DFT results

PBE gives trigonal CeOTe (No. 156) ((11$\bar{2}$0) biaxial strain, ε = +0.8%) a strain normal to the (11-20) plane of -0.577 %.
r2SCAN predicts that corundum-type Mg4Ta2O9 (P-3c1) (-2.4% biaxial strain in the (11-20) plane) has a strain normal to the (11-20) plane of 1.717 %.